Calculated properties

phonons at Γ and the response to a field (r²SCAN) gives La3BiO7 (Cmcm) a static permittivity, as AMSET was given it of 21.9 and a polar phonon's effective energy of 54 meV.

HSE06 gives Cs2SrSiS4 (P21/c) (temperature: 300) a lattice thermal conductivity along c at 300 K by the Boltzmann equation in HSE06 of 0.45 W/(m K).

r2SCAN predicts that Ba$_{2}$HfO$_{4}$ (I4/mmm) has a bulk modulus of 120 GPa.

r2SCAN gives Co25Ni4 (I-43m) a volume of 10.8 Å³ per atom.

r²SCAN+rVV10 gives Ge$_{4}$Te$_{3}$Se (R$\bar{3}$m) a volume of 27.4 Å³ per atom.

optB86b-vdW gives HgP$_{2}$ (P6$_{3}$/mmc) a net moment of 0.00 μB per atom.

r2SCAN gives Li$_{2}$ZnSeS (R3m) an energy of formation of -1.23 eV per atom.

AMSET without the carriers' screening of phonons (r²SCAN's bands fitted to HSE06's, with spin-orbit coupling) gives ScSeS (P-1) a mobility of holes at 600 K by AMSET of 18 cm²/(V s), a peak power factor with holes at 600 K by AMSET of 13.2 μW/(cm K²), a Seebeck coefficient with 10¹⁹ holes per cm³ at 600 K by AMSET of 413 μV/K, a peak figure of merit with holes at 600 K for an assumed lattice of 0.56, a mobility of holes at 600 K by AMSET along the second-best axis of 13 cm²/(V s) and a rate at which polar phonons scatter holes in the pure crystal at 600 K of 173.9 per ps.